## InN(10-10) surface, thickness t = 6.2 Å
rSCAN results
remark: doubtful: it includes the strain energy of another functional's geometry
surface energy: 1.29 J/m2